Gd₂Si₂O₇ [P2₁/c], neutral oxygen vacancy (V(O)), lattice site 4e, (x, y, z) = (0.41, 0.72, 0.47), at the O-rich chemical potential; r²SCAN; unrelaxed formation energy: 6.55 eV; change of net moment: 0.0 μB
quartz (SiO₂) [P3₂21], carbon-magnesium pair (C(O)–Mg(Si)); PBE0 (remark: C_O–Mg_Si(+2) has rearranged away from the named sites; C_O–Mg_Si(+2) may not be converged; the host may rearrange around Mg_Si(0)); binding energy (positive if they attract) (C_O(+2) + Mg_Si(0) → C_O–Mg_Si(+2)): 8.68 eV